A15 Nb3Pt (space group Pm-3n), Y substituting for Nb, 1 in 24 | r²SCAN | unit cell dimension a: 5.195 angstrom | average distance from the impurity site to the 14 nearest atoms: 3.073 angstrom | ΔV_atom/V_atom: 1.414 %
Ca3PtGa3Sn2 (space group P31m), In substituting for Sn, 1 in 6 | r²SCAN | energy of substitution: 0.51 eV
rhombohedral Co2PtNi3 (space group #166), (0001)-oriented surface, 6.2-Å-thick slab | HSE (remark: doubtful: the cells may be in different spin or electronic states, so their differences needn't come from the stated change) | magnetic moment per atom: 1.18 μB/atom
Sc4Ru3Fe (space group I4/mmm), (100) surface, 6.7 Å film | HSE | calculated band gap: 0.00 eV
Pt2Al (space group Pnma), Zn substituting for Al, 1 in 8 | r²SCAN | D(E) averaged from about 0.4 eV below to about 0.4 eV above E_F: 0.350 states/eV per atom
trigonal RhGe4 (space group #152) | HSE12s | D(E) averaged from about 0.4 eV below to about 0.4 eV above E_F: 0.214 states/eV per atom
monoclinic LaY3Si4 (space group #8) | rev-vdW-DF2 | D(E) averaged from about 0.4 eV below to about 0.4 eV above E_F: 0.608 states/eV per atom
tetragonal Zr2Si (space group #140), W-on-Zr substitution, 1 out of 16 | r²SCAN | D(E) averaged from about 0.4 eV below to about 0.4 eV above E_F: 0.469 states/eV per atom
hexagonal CaC12 (space group #191), nanosheet, 1 layer thick | HSE06+D3(BJ) | D(E) averaged from about 0.2 eV below to about 0.2 eV above E_F: 0.151 states/eV per atom
rhombohedral V3Ru3Ga2 (space group #160), (11-20)-oriented surface, 8.4-Å-thick slab | HSE | workfunction: 4.63 eV
PtAu4 (space group I4/m), (101) surface, 10.3 Å film | AM05 | calculated band gap: 0.00 eV
Be2Ge2P3Sb (space group C2) | r²SCAN | heat of formation: -0.20 eV per atom
CsKPdH6 (space group F-43m) | GGA-PBEsol | Voigt–Reuss–Hill shear modulus: 5.49 GPa | modulus of elasticity (Hill average): 14.66 GPa | max. Γ phonon freq. (computed cell): 1948 cm^-1 | E_mix (ref. K2PdH6 and Cs2PdH6, both Fm-3m): 16.46 meV/atom | VRH Poisson's ratio: 0.335 | v_L (polycrystal): 2.707 km s⁻¹
cubic PuBi (space group #225) | r²SCAN (remark: not the ground state) | volume: 33.9 Å3/atom
tetragonal Ba5Sr4 (space group #139), (100)-oriented surface, 21.5-Å-thick slab | HISS | workfunction: 2.39 eV
HfVO4 (space group Pmmm) | r²SCAN | D(E) averaged from about 0.4 eV below to about 0.4 eV above E_F: 0.173 states/eV per atom | spin polarization P close to the Fermi level: 99.79 % | largest atomic spin magnetic moment: 0.954 Bohr magnetons